- trigonal Ti2TaGe2C2 in P-3m1, no. 164: DFT (r2SCAN) ΔHf -0.69 eV per atom
- monoclinic Mg3S3Cl4 in Cm, no. 8: DFT (r2SCAN) ΔHf -1.53 eV per atom
- trigonal Dy4Cu6S9 in P-3m1, no. 164: DFT (r2SCAN) ΔHf -1.39 eV per atom
- NiZn3 in Pm-3m: DFT (r2SCAN) ΔHf -0.16 eV per atom
- LuHgHf2N2 in P63/mmc: DFT (r2SCAN) ΔHf -1.39 eV per atom
- trigonal Ge2As2Te5 in P-3m1, no. 164: rev-vdW-DF2 ΔHf -0.04 eV per atom
- monoclinic Sc8C5 in C2/m, no. 12: DFT (r2SCAN) ΔHf -0.55 eV per atom
- orthorhombic ZrAgHg in Pnma, no. 62: DFT (r2SCAN) ΔHf -0.09 eV per atom
- cubic Ca2Pd6B in Fm-3m, no. 225: DFT (PBEsol) ΔHf -0.68 eV per atom
- trigonal In2Hf2Ta2N3 in P-3m1, no. 164: DFT (r2SCAN) ΔHf -1.06 eV per atom
- Cd5OS4 in I-4m2: hybrid DFT (HSE06) ΔHf -0.79 eV per atom
- trigonal MnNi2Sn2 in P-3m1, no. 164: DFT (r2SCAN) ΔHf -0.19 eV per atom
- orthorhombic LaAl3C3 in Pnma, no. 62: DFT (r2SCAN) ΔHf -0.27 eV per atom
- trigonal Ti14Nb5O4N17 in P3m1, no. 156: DFT (r2SCAN) ΔHf -1.93 eV per atom
- tetragonal NbRh4Te in I4/mmm, no. 139: DFT (r2SCAN) ΔHf -0.56 eV per atom
- Pt2AsP3 in R-3: r²SCAN+rVV10 ΔHf -0.72 eV per atom
- orthorhombic Zr2Mo3C5 in Cmcm, no. 63: DFT (r2SCAN) ΔHf -0.43 eV per atom
- NbN in Pm-3m: DFT (r2SCAN) ΔHf -0.73 eV per atom [observed: NbN (phase not stated): formation enthalpy -246.86 kJ/mol (298 K)]
- trigonal RhSn4 in P3121, no. 152: DFT (r2SCAN) ΔHf -0.22 eV per atom
- Sc2Te3 in R-3m: DFT (r2SCAN) ΔHf -1.39 eV per atom
- orthorhombic Sr2SnO in Cmcm, no. 63: HSEsol ΔHf -1.76 eV per atom
- KSr2ThRhZn3 in P3m1: DFT (r2SCAN) ΔHf -0.33 eV per atom
- orthorhombic BaSrSc6Ti2Os6Sb2 in Pmm2, no. 25: DFT (r2SCAN) ΔHf -0.71 eV per atom
- cubic Ti2MoHg in Fm-3m, no. 225: r²SCAN+rVV10 ΔHf -0.08 eV per atom
- trigonal BiPt2Te3 in P-3m1, no. 164: DFT (r2SCAN) ΔHf -0.40 eV per atom
- triclinic In15IrV15SbO64 in P1, no. 1: DFT (r2SCAN) ΔHf -2.16 eV per atom
- orthorhombic Pb3TiO6 in Cmc21, no. 36: r²SCAN+rVV10 ΔHf -1.76 eV per atom
- triclinic Ba12Lu22AgInO48 in P1, no. 1: DFT (r2SCAN) ΔHf -3.36 eV per atom
- orthorhombic Ba12Mn23BeP24 in I222, no. 23: r²SCANh ΔHf -1.07 eV per atom
- rhombohedral ScZrAs2 in R-3m, no. 166: DFT (r2SCAN) ΔHf -1.45 eV per atom
- V2O5 in P4/nmm: hybrid DFT (HSE06) ΔHf -2.35 eV per atom [observed: V2O5 (Pmmn): formation enthalpy -373 kcal/mol (298 K)]
- KSc21Zr4As20Te10 in C2/m: DFT (r2SCAN) ΔHf -1.46 eV per atom